Simulation summary

compound; case; functional; remark; result
in-plane Mn diffusion at the Cu(111)/TiN(111) coincidence interface (N-terminated TiN); matched at 4:3 surface cells, rotated by 30°, TiN strained by -2.4% and -2.4%; PBEsol; "the same calculation in r2SCAN missed its lab check; an idealized interface"; "diffusion activation energy along [1̄01], including any defect formation 1.45 eV; diffusion activation energy along [12̄1], including any defect formation 1.45 eV; minimum activation energy over directions, referenced to bulk diffusion -0.58 eV; segregation-corrected activation energy difference, Q_gb + E_seg − Q_bulk (easiest direction) -1.37 eV"
single Al adatom on a freestanding 1T-ZrS₂ monolayer; -; r2SCAN+rVV10 with spin–orbit coupling; "a shallow level, mostly set by the cell's size; depends on the cell's size; such values missed their lab check"; "(0/+) level relative to the valence band maximum 1.28 eV; donor ionization energy (0/+) 0.21 eV; defect level ε(+1/0) with respect to the vacuum level -5.48 eV"
amorphous Si₃N₄ with surface densities of 4.3 NH₂ and 4.3 NH per nm²; ethanol adsorbed, 1.16 nm² cell; rev-vdW-DF2//r2SCAN+rVV10; "not checked against measurements; one patch of a glass that a learned potential made; the slab has a lower form"; molecular adsorption energy (negative if bound) -0.81 eV
a-In–Ga–Zn–O with cation ratio In:Ga:Zn = 3:1:2; "O atom (bonded to 2 In and 1 Ga; 2.73 Å from the defect) at interstitial H (charge -1; as H on metal; nearest metals Zn at 1.7 Å, Ga at 1.8 Å, In at 2.6 Å, Ga at 3.2 Å and Zn at 3.2 Å)"; LAK on r2SCAN geometries; "such values missed their lab check; a learned potential made the glass; usually not the lowest form at this charge"; ¹⁷O C_Q 3.01 MHz